DFT results

Calculations on the reaction CoCp(CO)2 → Co(C5H5)(CO)* + CO (CoCp(CO)2 = dicarbonyl(cyclopentadienyl)cobalt) at a full inhibitor layer of acetic acid (bound by AcOH + OH* → C2H3O2* + H2O; 3.4 per nm²) on amorphous SiO$_2$ surface bearing 4.1 OH groups per nm² (in-plane cell area 1.45 nm²) with optB88-vdW//r²SCAN+rVV10 (remark: not checked against measurements; from a constrained structure, not a true saddle; one patch of a glass that a learned potential made; the slab has a lower form) yield a transition-state energy (relative to the separated reactants) of 1.53 eV, an activation barrier (from the adsorbed state) of 2.35 eV and a shift of the transition-state energy by the inhibitor (inhibited less uninhibited surface, each at its best site) of 0.35 eV.